First-principles data

monoclinic Y3Pt2Cd4 [C2/m] / PET-OMAD-S (machine-learned potential) / average volume per atom 22.1 A^3/atom
WFe4Al [F-43m], neutral Al-on-W antisite, 24-atom cell / DFT-r2SCAN / average outward breathing displacement of the defect's nearest neighbours 0.002 angstrom / max. displacement of host atoms 0.013 angstrom
tetragonal TiNbAl2 [I-4m2] / r2SCAN+SOC / density of electronic states g(E) within roughly 0.4 eV on either side of the Fermi level 0.605 states/eV per atom
monoclinic Y2V2O7 [C2/m] / PBEsol+DMFT / maximum PM-phase persistent d-shell moment 0.827 μB / maximum short-time (τ = 0) d-shell moment 1.601 μB